DFT results

At the r2SCAN+rVV10 level, S and Si on each other's sites in orthorhombic SiS2 (Ibam) (charge: 0) (remark: ends as another defect, in which an exchanged atom lies far from the site that it was given) shows an energy cost of swapping two nearby atoms of 6.29 eV.